| compound | case | functional | remark | ε(0/-1) − E_VBM, Al0.25Ga0.75N [eV] | E_CBM(Al0.25Ga0.75N) − ε(0/-1) [eV] | E(0/-1) − EV, with EV of amorphous Si3N4 [eV] | energy from the 0/-1 transition level up to the amorphous Si3N4 CBM [eV] |
|---|---|---|---|---|---|---|---|
| aluminum on the silicon site near the interface of Si3N4 on polar-face Al0.25Ga0.75N | 0.8 Å into the amorphous Si3N4 from interface 2, the N face, (000-1), of Al0.25Ga0.75N against Si3N4, at a site bonded to 4 N | HSE06 | one site in one model; this method missed its lab check | 1.03 | 2.69 | 0.50 | 3.94 |